Computed values

Task: estimate the r2SCAN result for the IrRh$_{2}$Ta$_{3}$ (101) surface [P4/mmm, tetragonal] (8.3 Å film).
Answer: specific surface energy 2.9 J m⁻²

Task: estimate the HSE06 result for the MnV$_{10}$ (001) surface [C2/m, monoclinic] (9.7 Å film) (remark: doubtful: it includes the strain energy of another functional's geometry).
Answer: specific surface energy 2.9 J m⁻²

Task: estimate the WC result for a (001)-oriented film of Co$_{2}$Pt (about 11 Å thick, with Fe for the outermost Co).
Answer: magnetic moment per atom 1.5 μB/atom

Task: estimate the r2SCAN result for InGaLu2O6 [C2/m].
Answer: average volume per atom 11 A^3/atom

Q: What does PBEsol+DMFT give for Hf-site Zr (ZrHf) in AlFe$_{4}$Hf [F$\bar{4}$3m, cubic] (1 in 4)?
A: The largest long-lived d-shell local moment in the paramagnetic state is 1.101 Bohr magnetons and the largest unscreened (instantaneous) d-shell local moment is 2.053 Bohr magnetons.

Q: What does HSE06 give for Sb$_{2}$ScY [Pmmn, orthorhombic] (remark: doubtful: it includes the strain energy of another functional's geometry)?
A: The formation enthalpy is -1.3 eV per atom.

Task: estimate the PBEsol result for Zr-site vanadium (next to 4 Hf, 4 Zn and 4 Zr) in HfZn$_{3}$Zr$_{4}$ [P4/mmm, tetragonal] (1 in 16).
Answer: length of lattice vector a 3.142 Å, lattice parameter c 15.11 Å, ⟨d$_{NN}$⟩ (dopant site, 12-fold coordination) 2.935 Å and lattice volume change on a per-atom basis -1.526 %

Task: estimate the HSE06 result for CoGaMo [F$\bar{4}$3m, cubic] (remark: doubtful: it includes the strain energy of another functional's geometry).
Answer: formation enthalpy 0.1 eV per atom

Q: What does PBEsol give for Si-site Sb (SbSi) in Si$_{3}$Zr$_{5}$ [P$\bar{3}$1m, trigonal] (1 in 18)?
A: The electronic density of states near the Fermi level (within about 0.4 eV) is 0.532 states/eV per atom.

Task: estimate the r2SCAN+D3(BJ) result for an atomically thin sheet of monoclinic In₂SSeTe [Cm, #8] (2 layers) (remark: doubtful).
Answer: vacuum work function 5.2 eV

Q: What does SevenNet-0 (machine-learned potential) give for CoFe$_{4}$Mn [P3m1, trigonal] (remark: without LO-TO splitting)?
A: The top zone-centre optical mode is 336 1/cm.

Task: estimate the HSE06 result for Pt-site Co (CoPt) (7-fold site) in Pt$_{3}$Si$_{2}$Sr [P6$_{3}$/mmc, hexagonal] (1 in 18) (remark: doubtful).
Answer: electronic density of states near the Fermi level (within about 0.4 eV) 0.363 states/eV per atom

Task: estimate the HSE06 result for Al-site Ge (GeAl) (8-fold site) in Al$_{4}$Ir$_{2}$RhTi [R$\bar{3}$m, rhombohedral] (1 in 16) (remark: not the ground state; doubtful: it includes the strain energy of another functional's geometry).
Answer: substitutional energy 1.3 eV

Task: estimate the HSE06 result for Si-site Ir (IrSi) in zinc metasilicate ilmenite (1 in 8).
Answer: calculated largest eigenvalue gap in the neighborhood of the Fermi level 2.545 eV, calculated HOMO-LUMO energy gap ΔE$_{HL}$ 1.760 eV, M$_{tot}$ per cell 1 Bohr magnetons and maximum local spin moment 0.717 Bohr magnetons

Task: estimate the r2SCAN+rVV10 result for Al-site Zn (ZnAl) in AlGeY [I4/mmm, tetragonal] (1 in 10).
Answer: substitutional energy 0.0 eV

Task: estimate the r2SCAN+SOC result for Ga-site Pb (PbGa) (next to 1 P and 3 Sb) in ordered In$_{0.2}$Ga$_{0.8}$P$_{0.4}$Sb$_{0.6}$ [Cm, monoclinic] (1 in 12).
Answer: electronic density of states near the Fermi level (within about 0.4 eV) 0.126 states/eV per atom

Q: What does PBEsol give for the (11-20) surface of SrGaSi [P-6m2] (10.4 Å film)?
A: The vacuum work function is 3.7 eV.

Task: estimate the r2SCAN0 result for Zn-site In (InZn) in ordered Cd$_{0.5}$Zn$_{0.5}$Te [R3m, rhombohedral] (1 in 7).
Answer: maximum local spin moment 0.169 Bohr magnetons

Task: estimate the r2SCAN result for Sr-site La (LaSr) in In$_{2}$Pt$_{2}$Sr [P2$_{1}$/m, monoclinic] (12.5% La).
Answer: length of lattice vector a 4.879 Å, unit cell dimension b 4.613 Å, lattice parameter c 10.42 Å, mean shortest interatomic distance from the doping site 2.957 Å and lattice volume change on a per-atom basis -0.210 %

Task: estimate the PET-OMAD-S (machine-learned potential) result for the GaSi$_{2}$Y$_{2}$ (100) surface [Immm, orthorhombic] (6.0 Å film).
Answer: specific surface energy 1.3 J m⁻²

Q: What does optB88-vdW give for Se-site Cl (ClSe) in BaCuLaS$_{2}$Se [Cmcm, orthorhombic] (1 in 6) (remark: doubtful: it includes the strain energy of another functional's geometry)?
A: The substitutional energy is 0.1 eV.

Q: What does TASK give for a two-dimensional structure of tin disulfide [R$\bar{3}$m, rhombohedral] (1 layer)?
A: The directionally averaged hole effective mass (harmonic mean) is 0.491 m_0.

Task: estimate the PBEsol result for Ge-site Bi (BiGe) in CdGeO$_{4}$Sn [Pmc2$_{1}$, orthorhombic] (1 in 4).
Answer: length of lattice vector a 3.209 Å, unit cell dimension b 9.757 Å, lattice parameter c 6.042 Å, ⟨d$_{NN}$⟩ (dopant site, 3-fold coordination) 2.265 Å and lattice volume change on a per-atom basis 3.349 %

Q: What does PBEsol give for Nb12Cu3Pb [Fm-3]?
A: The calculated band gap E$_{g}$ is 0.0 eV.

Task: estimate the MGGAC result for Si-site Ga (GaSi) in palladium silicide [Fm$\bar{3}$m, cubic] (1 in 8).
Answer: electronic density of states near the Fermi level (within about 0.4 eV) 0.425 states/eV per atom

Q: What does HISS+SOC give for BaGaSnH [P3m1]?
A: The calculated smallest direct gap is 0.927 eV.

Task: estimate the r2SCAN result for a neutral Ga-on-Ir antisite (8-fold site) in La3Ir3Ga2 [P21/m] (32-atom cell, from the pure elements).
Answer: defect formation energy 0.6 eV

Task: estimate the HSE06 result for the (10-10) surface of In2S3 [R-3c] (5.7 Å film).
Answer: electron affinity χ 4.3 eV

Task: estimate the PBEsol result for Hf-site Ta (TaHf) in HfNi$_{2}$Si$_{2}$ [I4/mmm, tetragonal] (1 in 9).
Answer: electronic density of states near the Fermi level (within about 0.4 eV) 0.537 states/eV per atom

Task: estimate the HISS result for a (010)-oriented film of InPt$_{5}$ (about 8 Å thick ({110} on the underlying cubic axes), with Rh for the outermost Pt).
Answer: electronic density of states near the Fermi level (within about 0.2 eV) 0.351 states/eV per atom, spin polarization near the Fermi level -10.68 % and maximum local spin moment 1.387 Bohr magnetons

Task: estimate the r2SCAN result for the CrN$_{3}$TiZr (110) surface [I4mm, tetragonal] (6.5 Å film).
Answer: vacuum work function 2.9 eV

Q: What does r2SCAN+rVV10 give for PTe$_{14}$Zr$_{3}$ [P1, triclinic] (close pair) (remark: doubtful: it includes the strain energy of another functional's geometry)?
A: The pair interaction energy E$_{int}$ (negative values indicate attraction) is -0.363 eV.